Calculated properties

According to r²SCAN+rVV10, MoO2Cl2 adsorbed on a full inhibitor layer of butylphosphonic acid (bound by BuPO3H2 → PC4H10O3* + ½ H2; 5.4 per nm²) on bare copper(111) (1.48 nm² cell) has a nearest-neighbor distance from the molecule's O to inhibitor H of 2.41 Å, a precursor Mo height above the top non-hydrogen atom of the undisturbed layer of 2.8 Å and a net Bader charge on the adsorbed molecule of -0.21 e.